Simulation summary

compound	symmetry	method	result
Ti2PtCuAl2	P-6m2	HSE06	calculated energy band gap 0.00 eV
ordered Mg₀.₂₅Cd₀.₂₅Zn₀.₅Te	#119	PBEsol	density of states within about 0.2 eV of the Fermi energy 0.459 states/eV per atom